{"formula": "zinc-blende GaP", "sg": "F-43m", "case": "Si on Ga's site next to a vacancy of Ga, charge -1, spin 1/2, about C1 symmetry, nucleus: Ga with 4 P at 2.35 to 2.38 Å, 2.35 Å from the atom with the most spin", "xc": "PBEsol on HSE06 geometries", "remark": "the isotropic part lacks core polarization", "isotropic ⁶⁹Ga hyperfine coupling a [MHz]": -25.0, "axial ⁶⁹Ga hyperfine coupling b (A∥ = a + 2b) [MHz]": 2.30}
{"formula": "α-quartz O2Si", "case": "Na interstitial complexed with a Ga-for-Si substitution (Na_i–Ga_Si), charge +1, spin 1/2, about C1 symmetry, nucleus: Ga with 4 O at 1.75 to 1.97 Å, part of the defect, 1.97 Å from the atom with the most spin", "xc": "DD-PBE0 on HSE06 geometries", "remark": "HSE06, which gave the structure, may spread the hole too far; the isotropic part lacks core polarization", "isotropic ⁶⁹Ga hyperfine coupling a [MHz]": -53.9, "axial ⁶⁹Ga hyperfine coupling b (A∥ = a + 2b) [MHz]": -1.18}
{"formula": "wurtzite GaN", "case": "Zn-for-Ga substitution complexed with a Cd-for-Ga substitution (Zn_Ga–Cd_Ga), charge 0, spin 1, about C1 symmetry, nucleus: Ga with 4 N at 1.93 to 1.95 Å, 4.8 Å from the atom with the most spin", "xc": "DD-PBE0 on HSE06 geometries", "remark": "the isotropic part lacks core polarization", "isotropic ⁶⁹Ga hyperfine coupling a [MHz]": -38.4, "axial ⁶⁹Ga hyperfine coupling b (A∥ = a + 2b) [MHz]": 0.89}
{"formula": "zinc blende AsGa", "case": "Sn-for-Ga substitution complexed with a N-for-As substitution (Sn_Ga–N_As), charge 0, spin 1/2, about C3v symmetry, nucleus: Ga with 4 As at 2.45 to 2.47 Å, 5.95 Å from the atom with the most spin, mean of 3 alike", "xc": "hybrid DFT (HSE06)", "remark": "the isotropic part lacks core polarization", "isotropic ⁶⁹Ga hyperfine coupling a [MHz]": 31.5, "axial ⁶⁹Ga hyperfine coupling b (A∥ = a + 2b) [MHz]": 1.02}
{"formula": "beta-Ga2O3", "sg": "C2/m, No. 12", "case": "Li interstitial complexed with a C-for-O substitution (Li_i–C_O), charge 0, spin 1/2, on the O site with 4 Ga at a mean 2.01 Å, about C1 symmetry, nucleus: Ga with 5 O at 1.89 to 2.14 Å, 1 C at 2.00 Å and 1 Li at 2.27 Å, 2.0 Å from the atom with the most spin", "xc": "r2SCAN on HSE06 geometries", "remark": "this charge is never the stable one; the isotropic part lacks core polarization; in a test radical the isotropic part was over 25% off the all-electron value", "isotropic ⁶⁹Ga hyperfine coupling a [MHz]": -120, "axial ⁶⁹Ga hyperfine coupling b (A∥ = a + 2b) [MHz]": 2.64}
{"formula": "4H-CSi", "sg": "P63mc, No. 186", "case": "Ga-for-Si substitution complexed with a Ga-for-Si substitution (Ga_Si–Ga_Si), 4H polytype, charge -1, spin 1/2, on the hexagonal site of Si and the hexagonal site of Si, about Cs symmetry, nucleus: Ga with 4 C at 1.98 to 2.03 Å, part of the defect, 2.01 Å from the atom with the most spin, mean of 2 alike", "xc": "hybrid DFT (HSE06)", "remark": "the isotropic part lacks core polarization", "isotropic ⁶⁹Ga hyperfine coupling a [MHz]": -122, "axial ⁶⁹Ga hyperfine coupling b (A∥ = a + 2b) [MHz]": 25.0}
{"formula": "rutile O2Ti", "sg": "P42/mnm, No. 136", "case": "H interstitial complexed with a Ga-for-Ti substitution (H_i–Ga_Ti), charge -1, spin 1/2, about C1 symmetry, nucleus: Ga with 6 O at 1.94 to 2.03 Å, part of the defect, 3.5 Å from the atom with the most spin", "xc": "hybrid DFT (HSE06)", "remark": "the isotropic part lacks core polarization", "isotropic ⁶⁹Ga hyperfine coupling a [MHz]": 1.88, "axial ⁶⁹Ga hyperfine coupling b (A∥ = a + 2b) [MHz]": 0.30}